bare Cu(111), (dimethylamino)dimethyl(octyl)silane adsorbed, 1.48 nm² cell by r2SCAN+rVV10 (remark: crowded by its periodic images) => closest N···Cu contact, N of the molecule to Cu of the surface 2.31 Å, relative lengthening of the molecule's most elongated Si-N bond upon adsorption 4 %, Bader charge of the adsorbate -0.07 e